Simulation summary

1T-HfS<sub>2</sub> in #164, freestanding sheet, 1 layer
functional: optB88-vdW
E<sub>vac</sub> − E<sub>VBM</sub>: 6.6 eV